Simulation summary

crystal  symmetry  functional  mean density of states in a window of roughly ±0.4 eV centred on EF [states/eV per atom]
La9ScSn2  P4/mmm, No. 123  TM  1.248